{"compound": "SeZr2", "space_group": "No. 194", "method": "r2SCAN", "nearest neighbours (Zr–Se) [Å]": 2.78}
{"compound": "CuNa4O3", "space_group": "No. 9", "method": "r2SCAN+U", "formation energy [eV per atom]": -1.3}